Simulation summary

V_O near the SiO2/Si(001) interface, 0.0 Å into the Si from interface 1, total charge 0, reaction: among the atoms of Si-Si + HCl, a step that breaks Si-Si and Cl-H and forms Si-H, Si-H and Si-Cl by RPBE (remark: one path at one site in one model; not checked against measurements) => IS energy referenced to the separated reactants, neutral site and gas-phase HCl 1.53 eV, energy of the final state with respect to the neutral site plus free HCl 2.09 eV